DFT results

MVS predicts that TaSn2Se6 (C2/m) has a density of states within about 0.2 eV of the Fermi level of 0.177 states/eV per atom.
DFT-HSE06 predicts that monoclinic TaPt2S4Te2 (C2/m) ((001)-plane biaxial strain: +4.5%, cell clamped out of plane) (remark: doubtful: the run may have ended in a false, metastable or unconverged electronic or spin state) has a density of states within about 0.2 eV of the Fermi level of 0.285 states/eV per atom.
HISS predicts that Ti2InTe4 (P2/m) (on the lattice of Zr2InTe4) has a density of states within about 0.2 eV of the Fermi level of 0.577 states/eV per atom.
DFT-HSE06 gives tetragonal VRuCo2 (P4/mmm) a density of states within about 0.2 eV of the Fermi level of 0.509 states/eV per atom and a mean Fermi velocity of 5.544 10⁵ m/s.
DFT (LDA) gives Mo2Si (I4/mcm) a density of states within about 0.2 eV of the Fermi level of 0.762 states/eV per atom.
GAM predicts that cubic BaSrCrSnO6 (F-43m) has a density of states within about 0.2 eV of the Fermi level of 0.506 states/eV per atom, a spin polarisation near the Fermi level of 100 % and a largest spin moment on one atom of 2.286 μB.
DFT-PBEsol gives monoclinic Ta2MoGe2Si4 (C2) (under 9 GPa pressure) a density of states within about 0.2 eV of the Fermi level of 0.321 states/eV per atom.
DFT-HSE06 predicts that LaY2RhPd2Al3 (Amm2) (+3% uniaxial strain along [001]) has a density of states within about 0.2 eV of the Fermi level of 0.504 states/eV per atom.
DFT-PBEsol gives cubic Lu3TlC (Pm-3m) a density of states within about 0.2 eV of the Fermi level of 0.116 states/eV per atom, a shear modulus (Hill average) of 80.09 GPa, a Young's modulus (Hill average) of 187.6 GPa, an elastic constant C11 of 216.1 GPa, an elastic constant C12 of 34.52 GPa and an elastic constant C44 of 73.67 GPa.
DFT-PBEsol predicts that monoclinic Sr2MgIn3 (Cm) has a density of states within about 0.2 eV of the Fermi level of 0.422 states/eV per atom.
MVS gives V6GaRh (Pm-3) a density of states within about 0.2 eV of the Fermi level of 0.995 states/eV per atom.
DFT (LDA) gives tetragonal Hf2MnIr2NiAl2 (P-4m2) a density of states within about 0.2 eV of the Fermi level of 0.526 states/eV per atom.
optB88-vdW gives tetragonal LaNiAs2 (P4/nmm) a density of states within about 0.2 eV of the Fermi level of 0.703 states/eV per atom.
HISS gives trigonal Nb3TiB2Sn2 (P3m1) (using the Nb3TiC2Sn2 cell parameters) a density of states within about 0.2 eV of the Fermi level of 0.358 states/eV per atom.
DFT-PBEsol gives rhombohedral Mn2CrSiS6 (R3) (using the Mn2CrGeS6 cell parameters) a density of states within about 0.2 eV of the Fermi level of 0.493 states/eV per atom, a spin polarisation near the Fermi level of -88.83 % and a largest spin moment on one atom of 2.473 μB.
DFT-PBEsol predicts that trigonal Ga4NAs3 (P3m1) (using the Ga4NP3 cell parameters) has a density of states within about 0.2 eV of the Fermi level of 0.072 states/eV per atom.